YSc2PbN [P4/mmm], element: N, hole: whole by r²SCAN, with a whole hole => cross-section σ at the first nitrogen K-edge NEXAFS peak with a full 1s hole 1.326 Mb